First-principles data

formula & case & method & remark & energy change on moving the solute from an interstitial site in bulk Ru to its most stable site on either fracture surface [eV] \\
\hline
B at the (11-23)[1-100] symmetric tilt grain boundary in hcp Ru & one solute atom per 0.83 nm² & DFT (r2SCAN) & not checked against measurements; the host has moments that may be an artifact & -2.03 \\